When Ti₃Pd₂Ni₂P₄ (space group Pm) (constrained to the Zr₃Pd₂Ni₂P₄ lattice) is calculated with PBEsol, the computed electronic band gap is 0.00 eV.
When V7Ru (space group I4/mmm) (-1.5% uniaxial strain along [001]) is calculated with PBEsol+DMFT, the computed electronic band gap is 0.00 eV.
We ran PBEsol on Nb5WMn4 (space group P4/mmm) and found that its formation energy from the elements is -0.10 eV per atom.
We ran MACE-MPA-0 (machine-learned potential) on PdCu₄Sn (space group F4̄3m) and found that its lowest optical phonon frequency at Γ (imaginary shown as negative) is 54.06 cm^-1.
When Ag₅Cu₃ (space group I4mm) (-1% uniaxial strain parallel to [100]) is calculated with r2SCAN+SOC, the computed electronic band gap is 0.00 eV.
We ran r2SCAN on ordered Ba₀.₅Sr₀.₅PbS₂ (space group P2/m) (constrained to the BaSrPb₂Se₄ lattice) and found that its compression modulus is 32 GPa.
When CrPtGa (space group P3m1) is calculated with HSE06, the lowest optical phonon frequency at Γ (imaginary shown as negative) is 62.92 cm^-1.
We ran MS1 on Ca₂AgAuAs₂ (space group P6̄m2) and found that its computed electronic band gap is 0.00 eV.
We ran SevenNet-0+D3(BJ) (machine-learned potential) on Cu₂MnHfS₄ (space group Fmm2) and found that its formation energy from the elements is -0.78 eV per atom.
We ran PBEsol on CoPt₁₂Rh₃ (space group P4/mmm) and found that its cell volume per atom is 14.5 A^3/atom.
We ran PBEsol on Li₂HgSiSSe₃ (space group Cm) and found that its formation energy from the elements is -0.75 eV per atom.
We ran PET-OMat-S (machine-learned potential) on ordered In₀.₈Al₀.₂P (space group I4̄m2) and found that its formation energy from the elements is -0.30 eV per atom.